compound  symmetry  system  functional  result
CoIr2LaSi2  Cmmm  -  a learned potential, harmonic, on a structure that the potential relaxed and DFT didn't  wavenumber of the lowest-lying q = 0 optical phonon computed with an ML potential (negative for an unstable mode) 81 1/cm; highest Γ-point phonon frequency without LO-TO splitting (machine-learning potential) 419 1/cm; lowest phonon frequency at cell-doubling wavevectors from a machine-learning potential (negative if imaginary) -80 1/cm; MLIP minimum phonon frequency ω_min (negative if imaginary, otherwise 0) -80 1/cm; maximum phonon frequency (machine-learning potential) 451 1/cm
NbO6TiY  P21/c  -  r2SCAN meta-GGA  optical dielectric constant 5.36; lowest optical phonon frequency 67 1/cm; max. Gamma-point phonon frequency (incl. LO/TO splitting) 865 1/cm
Bi2GeMgO6  R3  -  r2SCAN meta-GGA  volume per atom 12.1 Å³/atom
Li2SnO3  C2/c  -  HSE06 hybrid DFT  formation energy from the elements -1.92 eV/atom
Li8N2Pt  P6/mmm  -  r²SCAN+rVV10  D_calc 3.65 g/cm^3; formation energy ΔEcp relative to the most competing phases 125 meV atom⁻¹; cohesive energy Ec 2.96 eV/atom; N(EF) 0.01 per eV per atom
Ga2SiAs2  Cm  temperature: 300, grain: 50  Boltzmann equation in PET-MAD, on a structure that the potential relaxed and DFT didn't  off-diagonal share of the lattice thermal conductivity at 300 K in an MLIP-based BTE calculation 0.0 %; relative weight of the four-phonon channel in the scattering of phonons that carry heat, from MLIP-based Boltzmann transport at 300 K 8 %; MLIP-BTE mean free path Λ50 at 50% thermal conductivity accumulation at 300 K 247.5 nm; direction-averaged κL for 50 nm grains at 300 K from the phonon BTE with an MLIP 6.64 W/(m K)
BLiN2Na2  I4/mmm  -  HSE06 hybrid DFT  volume per atom 13.4 Å³/atom
LiBiOBr2  P4/nmm  -  rev-vdW-DF2  D_calc 5.90 g/cm^3; formation energy ΔEcp relative to the most competing phases 50 meV atom⁻¹